Calculations on Y3TaO7 (No. 63) with AM05 (remark: doubtful: it includes the strain energy of another functional's geometry) yield a ΔE (vs. C2221 phase) of 2.97 meV per atom.

Calculations on Ni3SeO6 (No. 146) (using the Ni3TeO6 cell parameters) with GGA-PBEsol yield a maximum site-projected spin moment of 1.397 μ_B.